Simulation summary

At the DFT-r2SCAN level, MgPtAl4 in Cmcm shows a formation enthalpy of -0.47 eV per atom.
At the r2SCAN+U level, triclinic NH4Fe(HAsO4)2 in P-1 shows a formation enthalpy of -1.12 eV per atom.
According to r2SCAN+rVV10, triclinic C13H9N3O6S2 in P-1 has a formation enthalpy of -0.04 eV per atom.
At the DFT-r2SCAN level, Tl2Mn2VSe4 in C2/m shows a formation enthalpy of -0.80 eV per atom.
According to r2SCAN+rVV10, orthorhombic RbAu2SbSe4 in I222 has a formation enthalpy of -0.39 eV per atom.
According to r2SCAN+U, monoclinic K2TlUCl8 in P2/m has a formation enthalpy of -1.82 eV per atom.
According to r2SCAN+rVV10, orthorhombic La4CBiSb in Cmcm has a formation enthalpy of -0.88 eV per atom.
According to DFT-r2SCAN, monoclinic Cr2Mn4Zn3C3 in C2/c has a formation enthalpy of -0.04 eV per atom.
At the r2SCAN+rVV10 level, rhombohedral AsP3 in R3m shows a formation enthalpy of 0.08 eV per atom.
At the DFT-r2SCAN level, cubic ScFePd6 in Fm-3m shows a formation enthalpy of -0.49 eV per atom.
According to DFT-r2SCAN, La2TiNbN5 in Cmc21 has a formation enthalpy of -1.54 eV per atom.
According to DFT-r2SCAN, monoclinic Ti3CuIn in C2/m has a formation enthalpy of -0.15 eV per atom.